Computed values

## In4Co4BiSb3 (indium cobalt bismuth antimonide) (space group P-43m, cubic), -1% uniaxial strain along [110]
PET-OMat-S (machine-learned potential) results
remark: without LO-TO splitting
maximum zone-center phonon frequency (no LO-TO splitting): 188 1/cm

## TiPt2S3Se3 (space group P3m1, trigonal), on the lattice of HfPt2S3Se3
rVV10 results
remark: without LO-TO splitting
maximum zone-center phonon frequency (no LO-TO splitting): 305 1/cm

## Rb3K3OS2 (space group Fmm2, orthorhombic)
SevenNet-0 (machine-learned potential) results
remark: without LO-TO splitting
maximum zone-center phonon frequency (no LO-TO splitting): 331 1/cm

## Mn2N (manganese nitride) (space group P63/mmc, hexagonal), +3.6% biaxial strain in the (0001) plane, other dimensions held
hybrid DFT (HSE06) results
remark: without LO-TO splitting
maximum zone-center phonon frequency (no LO-TO splitting): 583 1/cm

## LaCu2Si (lanthanum copper silicide) (space group R-3m, rhombohedral)
DFT (r2SCAN) results
remark: without LO-TO splitting
maximum zone-center phonon frequency (no LO-TO splitting): 330 1/cm

## Pb4SeTe3 (space group P4/mmm, tetragonal)
HISS results
remark: without LO-TO splitting
maximum zone-center phonon frequency (no LO-TO splitting): 119 1/cm

## Ti-Co-Al compound Ti2CoAl3 (space group R-3m, rhombohedral), at 8 GPa
DFT (PBEsol) results
remark: without LO-TO splitting
maximum zone-center phonon frequency (no LO-TO splitting): 588 1/cm

## Ti2Pt2S3Se5 (space group Pm), +1.5% uniaxial strain along [001]
r2SCAN+D3(BJ) results
remark: without LO-TO splitting
maximum zone-center phonon frequency (no LO-TO splitting): 343 1/cm

## Ta-Ag compound TaAg2 (space group Cmcm, orthorhombic)
EAM (force field) results
remark: without LO-TO splitting
maximum zone-center phonon frequency (no LO-TO splitting): 175 1/cm

## RuSn4P4 (ruthenium tin phosphide) (space group P1, triclinic)
DFT (r2SCAN) results
remark: without LO-TO splitting
maximum zone-center phonon frequency (no LO-TO splitting): 361 1/cm

## Zr2SSe3 (space group P-3m1)
GFN1-xTB (tight binding) results
remark: doubtful: it relaxed to a cell whose proportions differ from the given one's by over 8%; without LO-TO splitting
maximum zone-center phonon frequency (no LO-TO splitting): 273 1/cm

## PtSBr2 (space group P21/m, monoclinic), +2% biaxial strain in the (100) plane, other dimensions held
DFT (LDA) results
remark: without LO-TO splitting
maximum zone-center phonon frequency (no LO-TO splitting): 378 1/cm